RuNi3Si8 (Cmmm) / PET-OMat-S (machine-learned potential) / lowest zone-center optical phonon frequency (negative if imaginary): 84.71 1/cm
GeSi3 (R3m) / PBEsol / formation enthalpy: 0.0 eV atom⁻¹